CsKAgSb [Ama2, No. 40] / GGA-PBEsol / Voigt–Reuss–Hill shear modulus: 6.45 GPa / Hill-averaged Young's modulus: 17.18 GPa / maximum phonon frequency at Γ (simulation cell): 194.0 cm⁻¹ / Voigt-Reuss-Hill Poisson ratio ν_VRH: 0.332 / polycrystalline longitudinal sound velocity: 2.386 km/s / transverse sound velocity vt of the polycrystalline aggregate: 1.198 km/s
BaNaMg2In2 [P-3m1, No. 164] / HSE / K0: 27 GPa
TiRu2RhAl2 [Cmmm, No. 65] / GGA-PBEsol / density of states within about 0.2 eV of the Fermi energy: 0.404 states/eV per atom / Voigt–Reuss–Hill shear modulus: 113.9 GPa / Hill-averaged Young's modulus: 291.8 GPa / Drude plasma energy ħω_p averaged over directions: 4.660 eV / direction-averaged ρλ: 13.77 10⁻¹⁶ Ω m² / Voigt-Reuss-Hill Poisson ratio ν_VRH: 0.281
Cs3KAu2AsP [Pm, No. 6], biaxial ε∥ = -2%, (001) plane / GGA-PBEsol / calculated energy gap: 0.7 eV
BeAl2SiP4 [I-42m] / r²SCAN / hole effective mass mh* harmonically averaged over directions: 0.354 mₑ
Ga2TeSe [R3m, No. 160], biaxial ε∥ = +1.5%, (0001) plane / DFT-LDA / V/N: 27 Å³ per atom
NaBaTi2O6 [P4/mmm, No. 123] / HSE / V/N: 12 Å³ per atom
Mg3AuCu2 [P-3m1, No. 164] / GGA-PBEsol / formation energy: -0.2 eV atom⁻¹